Computed values

* SiC in P6$_3$mc, Sc_Si at the Si core of the basal-plane 90° Shockley partial dislocation, 4H polytype, Burgers vector 1/3⟨1-100⟩, line along ⟨11-20⟩, glide plane (0001), core structure: glide set, with the double-period reconstruction, one defect per 12.3 Å of line: r²SCAN distance from Sc to its nearest atom (at the core, charge -1) 2.16 Å, Löwdin charge of Sc (at the core, charge -1) 1.10 e, distance of its best site from the core's centre (charge -1) 2.1 Å, excess Voronoi volume of its best site in the clean core (charge -1) 8.1 %